Task: estimate the DFT (r2SCAN) result for Sb substituting for Mo in SrMoF6 in R-3 (1 in 4).
Answer: spin polarisation near the Fermi level 86.90 %, net spin moment of the cell 7 μB and largest spin moment on one atom 1.278 μB

Q: What does SOGGA give for the (10-10) face of Ga3PdSc2 in P6_3/mmc (4.6-Å-thick slab) (remark: doubtful: it includes the strain energy of another functional's geometry)?
A: The surface energy is 1.47 J/m2.